DFT results

| formula | case | theory | remark | Arrhenius E$_{a}$ of the reaction from the adsorbed state at 250 °C [eV] | log10 of the forward rate constant from the adsorbed state (s⁻¹) at 250 °C | log k$_{b}$ (base 10, backward reaction, s⁻¹) at 250 °C | log10 of the reaction probability at 250 °C |
|---|---|---|---|---|---|---|---|
| Si(110), with one H on each top Si atom | reaction Si-H* + BuSH → Si-SBu* + H2 (BuSH = butanethiol), 1.25 nm² cell, gas at 10 Pa | transition-state theory on optB88-vdW//r2SCAN+rVV10 | r2SCAN+rVV10 missed its lab check on sticking probabilities; with estimated vibrations | 1.71 | -4.6 | -7.3 | -17.1 |